{"formula": "Fe2P3O10Cl", "sg": "C2, No. 5", "xc": "DFT (r2SCAN)", "V_avg (vs. Li, lower cutoff 1.5 V) [V]": 2.73, "Li storage capacity down to 1.5 V [mAh/g]": 569, "relative volume change upon reaction with lithium down to 1.5 V [%]": -1, "fraction of the capacity that full reduction of Fe could account for [%]": 71}
{"formula": "CaCoTeO5", "sg": "C2/c", "xc": "r²SCAN+U", "V_avg (vs. Li, lower cutoff 1.5 V) [V]": 1.95, "Li storage capacity down to 1.5 V [mAh/g]": 874, "relative volume change upon reaction with lithium down to 1.5 V [%]": 95}
{"formula": "PbYF7", "sg": "P2_1, No. 4", "xc": "DFT (r2SCAN)", "V_avg (vs. Li, lower cutoff 1.5 V) [V]": 3.76, "Li storage capacity down to 1.5 V [mAh/g]": 250, "relative volume change upon reaction with lithium down to 1.5 V [%]": 7}
{"formula": "MgCrF5", "sg": "C2/c, No. 15", "xc": "r²SCAN+U", "V_avg (vs. Li, lower cutoff 1.5 V) [V]": 2.30, "Li storage capacity down to 1.5 V [mAh/g]": 469, "relative volume change upon reaction with lithium down to 1.5 V [%]": 11}
{"formula": "ferric orthophosphate (FePO4)", "sg": "P-1, No. 2", "xc": "r²SCAN+U", "V_avg (vs. Li, lower cutoff 1.5 V) [V]": 2.70, "Li storage capacity down to 1.5 V [mAh/g]": 533, "relative volume change upon reaction with lithium down to 1.5 V [%]": 13, "fraction of the capacity that full reduction of Fe could account for [%]": 100}
{"formula": "SnPO3Cl3", "sg": "P-1, No. 2", "xc": "DFT (r2SCAN)", "V_avg (vs. Li, lower cutoff 1.5 V) [V]": 2.74, "Li storage capacity down to 1.5 V [mAh/g]": 463, "relative volume change upon reaction with lithium down to 1.5 V [%]": 15, "fraction of the capacity that full reduction of Sn could account for [%]": 76}
{"formula": "NaCo(CO3)2", "sg": "R-3", "xc": "r²SCAN+U", "V_avg (vs. Li, lower cutoff 1.5 V) [V]": 2.97, "Li storage capacity down to 1.5 V [mAh/g]": 398, "relative volume change upon reaction with lithium down to 1.5 V [%]": 38, "fraction of the capacity that full reduction of Co could account for [%]": 100}